Computed values

Crystal, System, Theory, Remark, "lg(k/s⁻¹) for the reaction starting from the adsorbed state, 250 °C"
amorphous SiO2 surface with an OH density of 4.1 nm⁻², "reaction [C2H3O2]* + HfCp2Me2 → Me* + [C2H3O2]Hf(C5H5)2Me (HfCp2Me2 = bis(cyclopentadienyl)dimethylhafnium) at a full inhibitor layer of acetic acid (bound by AcOH + OH* → C2H3O2* + H2O; 3.4 per nm²), less one molecule per cell,, 1.45 nm² cell, gas at 10 Pa", transition-state theory on ωB97M-V//r2SCAN+rVV10, "not checked against measurements; from a constrained structure, not a true saddle; one patch of a glass that a learned potential made; the slab has a lower form; the true top may be higher; with estimated vibrations", -4.8